- Hg0.867Ru0.133S (space group F-43m), random alloy: r²SCAN+rVV10 cell volume per atom 24.4 Å³/atom
- Ba2WO3F4 (space group Cc), Ba migration by the interstitial mechanism, charge: 2, path: the easiest: r²SCAN on a learned potential's paths diffusion barrier 1.19 eV